Simulation summary

| Compound | System | Method | Remark | Permeation activation energy E_P (maximum along the most favorable pathway through the glass, measured from the free gas) [eV] | Percolation barrier for diffusion through the glass, measured from the deepest site [eV] |
|---|---|---|---|---|---|
| organosilicate glass (SiCOH) with CH3/Si = 2/3 (Si₂₇C₁₈O₄₅H₅₄ model) | one Cl2 molecule, at one cell's bottleneck, centred 1.81 Å from the nearest atom of the undisturbed glass, closest contact Cl to H 2.61 Å | r²SCAN on r²SCAN+rVV10 geometries | not checked against measurements; the glass is a bond-switching model; for the intact gas, which may also react with the glass; a lower path may be missing; the top is approximate, as no saddle converged | 1.08 | 1.06 |